First-principles data

* amorphous InGaZnO4 (cooled at 3 K/ps), O atom (bonded to 3 In; 2.94 Å from the defect) at an O vacancy (charge 0; the missing O was bonded to 3 In and 1 Zn; nearest metals Zn at 1.7 Å, In at 1.8 Å, In at 2.6 Å, In at 3.1 Å and In at 3.3 Å): r2SCAN meta-GGA (remark: such values missed their lab check; a learned potential made the glass) NQCC C_Q for ¹⁷O 3.72 MHz, electric field gradient asymmetry parameter 0.33